r2SCAN-D4//ωB97X-D3(BJ) predicts that the ligand-exchange pathway from TaH3I2 + AlH3 to TaH4I + AlH2I in the gas phase (remark: not checked against measurements) has an enthalpy change of the reaction at 298 K of 42.9 kJ mol⁻¹.
PBE0-D3(BJ)//ωB97X-D3(BJ) predicts that the gas-phase protolysis RuCp2 + CH3C(O)OH → Ru(CH3C(O)O)Cp + CpH (remark: the same calculation in ωB97M-V missed its lab check on transition metals' reaction enthalpies) has an enthalpy change of the reaction at 298 K of 199.3 kJ mol⁻¹.
PW6B95-D3(BJ)//ωB97X-D3(BJ) gives the reaction of GeCl4 with HBr to form GeBrCl3 and HCl in the gas phase an enthalpy change of the reaction at 298 K of -7.5 kJ mol⁻¹.
PBE0-D3(BJ)//ωB97X-D3(BJ) predicts that the ligand-exchange pathway from ReCl5 + SiH2I2 to ReCl4I + SiH2ClI in the gas phase (remark: not checked against measurements; strong spin-orbit coupling is left out) has an enthalpy change of the reaction at 298 K of -27.2 kJ mol⁻¹.
r2SCAN-D4//ωB97X-D3(BJ) predicts that the gas-phase protolysis YCp3 + CH3OH → Y(CH3O)Cp2 + CpH (remark: the same calculation in ωB97M-V missed its lab check on transition metals' reaction enthalpies) has an enthalpy change of the reaction at 298 K of 8.7 kJ mol⁻¹.
CCSD(T)//ωB97X-D3(BJ) gives the gas-phase oxidative addition Pt(CH3)2 + SiHCl3 → PtH(SiCl3)(CH3)2 (remark: the same calculation in ωB97M-V missed its lab check on transition metals' reaction enthalpies; a species has a lower, rearranged form; the bond is only partly broken in the product) an enthalpy change of the reaction at 298 K of -103.5 kJ mol⁻¹.
PW6B95-D3(BJ)//ωB97X-D3(BJ) gives the vapor-phase conversion of Mo(CH2CHCHCH2)2 into MoH(CH2CHCHCH2)2(NH2) via NH3 oxidative addition (remark: the same calculation in ωB97M-V missed its lab check on transition metals' reaction enthalpies) an enthalpy change of the reaction at 298 K of -96.5 kJ mol⁻¹.
CCSD(T)//ωB97X-D3(BJ) predicts that the gas-phase protolysis PtH2(CH3)Cp + H2 → PtH3Cp + CH4 (remark: the same calculation in ωB97M-V missed its lab check on transition metals' reaction enthalpies) has an enthalpy change of the reaction at 298 K of -81.7 kJ mol⁻¹.